DFT results

VPt (P4/mmm); HISS; calculated Eg 0.00 eV
zinc-blende MgSe (F-43m, #216), -0.8% (001) biaxial strain; PBEsol on HSE06 bands + SOC; 300 K electron mobility averaged over x, y and z 315.5 cm²/Vs; 300 K electron mobility averaged within the strain plane 315.6 cm²/Vs; electron mobility perpendicular to the strained plane at 300 K 315.4 cm²/Vs; isotropically averaged hole mobility (T = 300 K) 15.85 cm²/Vs; μh (strain-plane average, 300 K) 16.72 cm²/Vs; μh (300 K, perpendicular to the strained plane) 14.11 cm²/Vs
AlGeSb (P-3m1), on the lattice of GaGeSb; HSE06; calculated Eg 0.00 eV
ScNbO4 (I41/a, #88); GGA-PBEsol; total (electronic + ionic) dielectric constant 39.1